r2SCAN+rVV10 gives C26H28O4 (space group P-1) a mean Bader charge on carbon atoms of 0.12 e, a mean Bader charge on hydrogen atoms of 0.05 e and a mean Bader charge on oxygen atoms of -1.10 e.
r2SCAN+rVV10 gives Al(NH3)2I3 (space group C2/m) a mean Bader charge on aluminum atoms of 2.36 e, a mean Bader charge on nitrogen atoms of -1.37 e, a mean Bader charge on hydrogen atoms of 0.44 e and a mean Bader charge on iodine atoms of -0.76 e.
r2SCAN predicts that Tl2MnGaO6 (space group P1) has a maximum sphere-projected spin moment of 3.23 μ_B.
r2SCAN+rVV10 predicts that C9H11NO4S (space group P2_1) has a S NQCC (absolute value) of 6.10 MHz and a position of the highest-frequency peak in the sulfur NQR spectrum of 3.05 MHz.
r2SCAN gives Mn2Co2NiRhGa2 (space group P-4m2) a V/N of 12 Å3/atom.
r2SCAN gives RuRhGaGe (space group F-43m) a plasma frequency of 3.47 eV, a square root of the mean-square Fermi velocity of 4.79 ×10⁵ m/s and a product of electrical resistivity ρ and carrier mean free path λ of 26.8 ×10⁻¹⁶ Ω m².
r2SCAN gives Y2AuAs (space group Cmcm) a plasma frequency of 2.98 eV, a square root of the mean-square Fermi velocity of 4.87 ×10⁵ m/s, a product of electrical resistivity ρ and carrier mean free path λ of 30.4 ×10⁻¹⁶ Ω m², a minimum plasma energy ħω_p of 1.02 eV, a highest plasma frequency ω_p in any direction of 3.83 eV and a resistivity scaling figure of merit ρλ for the best axis of 17.8 ×10⁻¹⁶ Ω m².
r2SCAN+rVV10 gives KTlIn2Te4 (space group I422) an EFG tensor eigenvalue V_zz for K of 0.64 ×10²¹ V/m², a K quadrupolar asymmetry parameter η_Q of 0.00, a K NQCC (absolute value) of 0.931 MHz, a position of the highest-frequency peak in the potassium NQR spectrum of 0.466 MHz, an EFG tensor eigenvalue V_zz for Tl of 2.60 ×10²¹ V/m² and a Tl quadrupolar asymmetry parameter η_Q of 0.00.